We ran DFT (r2SCAN) on SnPb2SiO8 (space group C2/m) and found that its density is 8.082 g/cm^3, its mean NN distance is 1.916 Å, its a is 9.337 Å, its b-axis lattice constant is 6.306 Å, its length of lattice vector c is 4.810 Å and its conventional unit cell angle β is 90.44 °.
When Hg2SSe (space group I-42d) is calculated with PET-OMat-S (machine-learned potential), the incompressibility is 44 GPa.
When ordered Ga₀.₂₅Al₀.₇₅N (space group P-4m2, tetragonal) (+2% biaxial strain in the (100) plane) is calculated with DFT (r2SCAN), the length of lattice vector c is 8.963 Å, the density is 3.904 g/cm^3, the mean NN distance is 1.912 Å, the min. Ga–1NN distance is 1.959 Å, the longest Ga bond length in the first coordination shell is 1.974 Å and the strain perpendicular to the (100) plane is -0.882 %.
When LaPtP (space group P-6m2, hexagonal) is calculated with DFT (r2SCAN), the formation enthalpy is -1.55 eV per atom.
When CuGeAsTe (space group R3m) (on the lattice of CuSiAsTe) is calculated with DFT (r2SCAN), the mean NN distance is 2.402 Å and the average nearest-neighbor distance at the 4-coordinate Ge site is 2.533 Å.
When chalcopyrite zinc silicon nitride (+2% biaxial strain in the (110) plane) is calculated with r²SCAN0, the calculated direct band gap is 5.780 eV.
When GaAl₂BN₄ (space group P3m1, trigonal) is calculated with DFT (PBEsol) (remark: without LO-TO splitting), the highest Γ-point phonon frequency is 1095 1/cm.
When Sn₂C (space group I-4m2, tetragonal) is calculated with SG4, the mean density of states in a window of roughly ±0.2 eV centred on EF is 0.381 states/eV per atom.
When Fr₂AgYBr₂Cl₄ (space group I4/mmm, tetragonal) is calculated with DFT (PBEsol), the formation enthalpy is -1.82 eV per atom.
When ordered In₀.₇₅Ga₀.₂₅Se₀.₇₅S₀.₂₅ (space group Cm, monoclinic) (at 2 GPa) is calculated with PBEsol+D3(BJ), the atomic volume is 25.1 Å³/atom.
When Ru₂NiAl₃ (space group P4/mmm, tetragonal) is calculated with DFT (r2SCAN), the mean density of states in a window of roughly ±0.4 eV centred on EF is 0.552 states/eV per atom.
When Nb2CoIr3 (space group R-3m) is calculated with PBEsol+DMFT, the maximum PM-phase persistent d-shell moment is 0.456 μ_B, the instantaneous d-shell moment (maximum over sites) is 1.748 μ_B and the quasiparticle mass renormalisation is 1.255.